DFT results

silicon (100) surface, initially bare with p(2×2) buckled dimers, with 13.5 × 10¹⁴ F atoms/cm² adsorbed, 1.18 nm² cell; r2SCAN+rVV10 (remark: a rebuilt layer, which a real surface needn't reach; this method missed its lab check on level shifts); shift of the vacuum level from the unmodified surface (against the potential deep in the slab) 1.07 eV
AlN(0001), with three F for every four top Al atoms, after replacing 2.0 N per nm² by 3 F each, 1.00 nm² cell; RPBE//r2SCAN+rVV10 (remark: a rebuilt layer, which a real surface needn't reach; the polar slab has an unscreened field); shift of the vacuum level from the unmodified surface (against the potential deep in the slab) -0.46 eV
Ge(111), each top Ge atom capped by one Cl, after adsorption of 3.2 Cl nm⁻², 1.25 nm² cell; HSE06//r2SCAN+rVV10 (remark: a rebuilt layer, which a real surface needn't reach; r2SCAN+rVV10 missed its lab check on level shifts); shift of the vacuum level from the unmodified surface (against the potential deep in the slab) 0.28 eV
a rearranged form of α-cristobalite SiO2(101) with NH2, after adsorbing 2.5 HCl per nm², 1.63 nm² cell; r2SCAN+rVV10 (remark: the surface is metastable, as it has a lower form); shift of the vacuum level from the unmodified surface (against the potential deep in the slab) 1.30 eV